corundum (aluminum(III) oxide), Zr–Ca defect pair (ZrAl–CaAl), q = -1, S = 1/2, approximately C3 symmetry; DD-PBE0 on HSE06 geometries; net unpaired spin on all aluminum atoms combined 0.02 electrons; net unpaired spin on all calcium atoms combined 0.04 electrons; net unpaired spin on all oxygen atoms combined 0.26 electrons; net unpaired spin on all zirconium atoms combined 0.68 electrons